First-principles data

compound, symmetry, system, theory, remark, result
cubic CuPtSb (copper platinum antimonide), F-43m, "(110) surface plane, 8.6 Å thick film", r2SCAN+SOC, -, WF 4.92 eV
rhombohedral intermetallic AgCu6, R-3, "(11-20) surface plane, 3.4 Å thick film", TM, -, density of electronic states g(E) within roughly 0.2 eV on either side of the Fermi level 0.309 states/eV per atom
CaZnPH, R-3m, "(11-20) surface, 4.0 Å film", DFT (LDA), -, VBM depth below vacuum 4.33 eV
tetragonal intermetallic TiVAl2, I4/mmm, -, PET-OMat-S (machine-learned potential), without LO-TO splitting, highest-frequency Γ mode without LO–TO splitting 341 cm^-1